Calculated properties

When the reaction Cu(dmap)2* → Cu(CH3N(CH3)CH2CH(CH2)O)(dmap)* + H* on Al-terminated θ-CuAl2(001) precovered with 21.9 Cu per nm² (1.83 nm² cell, dmap: 1-dimethylamino-2-propoxide) is calculated with harmonic transition-state theory on RPBE//rev-vdW-DF2 (remark: the surface itself rearranges; a bond is so stretched that an adsorbate may be little more than its pieces; the layer has a lower arrangement that the search missed; the layer is metastable; may be too fast, as any rise to the separated fragments isn't counted), the log10 of the forward rate constant in s⁻¹ (200 °C) is -6.6, the log10 of the forward rate constant in s⁻¹ (300 °C) is -3.2 and the log10 of the forward rate constant in s⁻¹ (400 °C) is -0.9.